DFT results

At the r2SCAN+rVV10 level, AcBaSbTe (space group R3m, No. 160) shows an energy separation ΔE to the next valence band of 0.00 eV.
According to r2SCAN+rVV10, Rb2AuAsS4 (space group P21/m) has an energy separation ΔE to the next valence band of 0.40 eV.
According to r2SCAN, Ta3InO9 (space group Pnma, No. 62) has an energy separation ΔE to the next valence band of 0.05 eV.
At the r2SCAN+rVV10 level, Mg4RbAsP2 (space group P4/mmm, No. 123) shows an energy separation ΔE to the next valence band of 0.16 eV.
According to r2SCAN, TiRb2HF7 (space group P21/m, No. 11) has an energy separation ΔE to the next valence band of 0.00 eV.
According to r2SCAN, K3SmP2O8 (space group P21/m, No. 11) has an energy separation ΔE to the next valence band of 0.00 eV.
According to r2SCAN+rVV10, SnRb2I3Br (space group Immm, No. 71) has an energy separation ΔE to the next valence band of 1.75 eV.
At the r2SCAN+rVV10 level, Ba2SiS4 (space group Ama2, No. 40) shows an energy separation ΔE to the next valence band of 0.07 eV.
At the r2SCAN+rVV10 level, YMgScSe4 (space group Imma) shows an energy separation ΔE to the next valence band of 0.00 eV.
At the r2SCAN+rVV10 level, PtHgCs2Cl6 (space group I4/mmm, No. 139) shows an energy separation ΔE to the next valence band of 0.22 eV.
At the r2SCAN+rVV10 level, Rb2PBr5 (space group I4mm) shows an energy separation ΔE to the next valence band of 0.79 eV.
At the r2SCAN+rVV10 level, Sn2PbSe2S (space group Fmm2, No. 42) shows an energy separation ΔE to the next valence band of 0.48 eV.
At the r2SCAN+rVV10 level, Sr5CaSe6 (space group C2/m) shows an energy separation ΔE to the next valence band of 0.00 eV.
According to r2SCAN+rVV10, C9H11FN6O2 (space group P-1, No. 2) has an energy separation ΔE to the next valence band of 0.03 eV.
At the r2SCAN+rVV10 level, C7H8ClN3O4 (space group Cc) shows an energy separation ΔE to the next valence band of 0.00 eV.
At the r2SCAN+rVV10 level, RbLiInBr3 (space group P21/m) shows an energy separation ΔE to the next valence band of 0.33 eV.
At the r2SCAN+rVV10 level, Tl2(SeH)I (space group P21/m) shows an energy separation ΔE to the next valence band of 0.23 eV.
At the r2SCAN+rVV10 level, Tl3TmY2Te6 (space group C2/m) shows an energy separation ΔE to the next valence band of 0.92 eV.
At the r2SCAN level, Cr2TlK3O8 (space group P-3m1, No. 164) shows an energy separation ΔE to the next valence band of 0.58 eV.
At the r2SCAN+rVV10 level, ScNaCl4 (space group C2/c, No. 15) shows an energy separation ΔE to the next valence band of 0.00 eV.
At the r2SCAN+rVV10 level, KCsPo2 (space group P-6m2, No. 187) shows an energy separation ΔE to the next valence band of 0.00 eV.
At the r2SCAN+rVV10 level, C18H18N2O6 (space group P-1, No. 2) shows an energy separation ΔE to the next valence band of 0.02 eV.
At the r2SCAN+rVV10 level, C4H5O3F3 (space group C2) shows an energy separation ΔE to the next valence band of 0.07 eV.
According to r2SCAN, Nb3Ba2FrO10 (space group P4/mmm, No. 123) has an energy separation ΔE to the next valence band of 0.00 eV.